Calculated properties

Si: the Si(001) surface with 1 P and 1 H added, structure e2c523
functional: PBEsol
E − E_start: -0.71 eV